formula	symmetry	case	functional	remark	diffusion activation energy Q of Al along [010] for net transport, not tracer diffusion, at 300 °C [eV]	log10 of the mass-transport (non-tracer) diffusion coefficient of Al along the b axis in cm²/s at 100 °C	log10 of the mass-transport (non-tracer) diffusion coefficient of Al along the b axis in cm²/s at 300 °C	log10 of the mass-transport (non-tracer) diffusion coefficient of Al along the b axis in cm²/s at 400 °C	Arrhenius prefactor for net Al transport diffusivity (not tracer diffusivity) along b [cm²/s]	Va of D_Al parallel to the b-axis (net-transport diffusivity, not tracer) [atomic volumes]
Al6Re	Cmcm	stoichiometric compound	r2SCAN + transition-state theory with r2SCAN vibrations	this method missed its lab check on diffusion in compounds; a lower path may exist	1.95	-28.1	-18.9	-16.3	0.02	0.65